{"formula": "N on O's site near the interface of amorphous Al2O3 on amorphous InGa3Zn2O8", "case": "6.3 Å into the amorphous InGa3Zn2O8 from interface 1, at a site bonded to 1 Ga + 2 In + 1 Zn", "xc": "HISS", "remark": "one site in one model; a metastable level in HSE06; not converged with the cell's size; the same calculation in HSE06 missed its lab check", "transition level above valence band of amorphous InGa3Zn2O8 (+1/0) [eV]": 2.81}
{"formula": "interstitial-type O defect near the boundary of non-crystalline HfO₂ on non-crystalline InGa₃Zn₂O₈", "case": "at a depth of 4.1 Å in amorphous HfO₂ from interface 2, bonded to 2 Hf + 1 O for q = 0 and to 5 Hf for q = -2", "xc": "TASK", "remark": "one site in one model; a metastable level in HSE06; not converged with the cell's size; its depth differs with its charge; the same calculation in HSE06 missed its lab check", "transition level above valence band of amorphous InGa3Zn2O8 (-1/-2) [eV]": 0.23}